DFT results

Compound, Space group, Theory, Unscreened plasma frequency [eV], Fermi velocity vF (rms) [×10⁵ m/s], ρ0 × λ [×10⁻¹⁶ Ω m²], Plasma frequency along the direction where it is lowest [eV], ħω_p (max) [eV], ρ × λ (best axis) [×10⁻¹⁶ Ω m²]
NaTi5Se8 (sodium titanium selenide), C2/m, r2SCAN, 1.33, 2.23, 68.2, 0.65, 2.07, 30.3
PuCe2N2Te2, C2/m, r2SCAN, 0.57, 0.93, 161, 0.52, 0.61, 135
Ta-W-Mo compound Ta4W5Mo4, C2/m, r2SCAN, 5.96, 7.13, 10.6, 5.58, 6.32, 9.52
Ce2Ni3ZnSi4 (cerium nickel zinc silicide), P-4m2, r2SCAN, 2.45, 2.30, 22.4, 1.77, 2.72, 19.1
Ag4Au2Sn3, C2/m, r2SCAN, 5.68, 9.50, 15.1, 5.11, 6.32, 12.4
Cu-Au-In compound Cu4Au5In, P4/mmm, r2SCAN, 7.81, 11.4, 9.47, 6.99, 8.18, 8.65
Mg4GaSi3, Pmm2, r2SCAN, 4.72, 7.05, 16.8, 3.88, 5.71, 12.9
Y3Ta2N6 (yttrium tantalum nitride), I4/mmm, r2SCAN, 3.19, 7.24, 35.4, 0.43, 3.89, 23.8
Y5Ni2Al, I4/mcm, r2SCAN, 2.14, 2.21, 26.2, 2.12, 2.17, 25.1
Ir5Mg2B2P, P4/mbm, r2SCAN, 4.17, 5.42, 17.0, 3.30, 5.52, 10.1
Zr2Ti3Si4, P21/c, r2SCAN, 2.82, 2.98, 19.3, 2.43, 3.22, 14.8
Ti-Ag-Zn compound TiAgZn4, P4/mmm, r2SCAN, 4.92, 7.20, 15.2, 3.70, 5.43, 12.7
Ba2Ag5Al4Ge (barium silver aluminum germanide), Amm2, r2SCAN, 2.83, 4.93, 32.5, 2.37, 3.31, 24.8
CoRh2Ge4 (cobalt rhodium germanide), C2/m, r2SCAN, 3.35, 4.43, 20.3, 2.06, 4.70, 10.9
Sr2MgPd3As4, P-4m2, r2SCAN, 3.55, 5.89, 23.7, 2.16, 4.07, 18.2
Ba8AuZn2, C2/m, r2SCAN, 1.46, 2.23, 55.9, 1.19, 1.73, 42.9